Simulation summary

We ran PBEsol on a 2D sheet of rhombohedral BiSbTe₃ (R3m) (1-layer slab) and found that its electron affinity is 4.33 eV. When monoclinic yttrium aluminum tin germanide Y₂AlSnGe₂ (C2/m) is calculated with PBE, the shortest distance between two atoms is 2.781 Å.